Calculated properties

Task: estimate the GGA-PBEsol result for a film, in (100) orientation, of NiPt2Fe (about 9 Å thick, with ruthenium in place of the outermost iron).
Answer: mean distance to the nearest neighbour 2.592 Å, height between the outermost atoms 7.447 Å and distance from a replaced site to the nearest atom of the rest of the film 2.615 Å

Task: estimate the r²SCAN result for Mo5Ti3 (010) [C2/m] (film 9.0 angstroms in thickness).
Answer: mean distance to the nearest neighbour 2.650 Å, distance between the film's outermost nuclei 6.825 Å and shortest distance between two atoms 2.622 Å